Computed values

When a surface Si atom (bonded to H and 2 Si, and to C of the adsorbate; 0.1 Å above the adsorbate-free surface's top heavy atom; one of 2 alike) beside reacted C2H2 (inserted into a surface Si-Si bond) on Si(100)-(2×1), with one H on each dimer atom (coverage 0.85 per nm²) is calculated with r2SCAN+rVV10 (remark: other products may be lower), the interatomic distance between bonded Si and H atoms is 1.49 angstrom, the d_Si-Si is 2.35 angstrom and the interatomic distance of the Si-C bond (substrate to adsorbate) is 1.87 angstrom.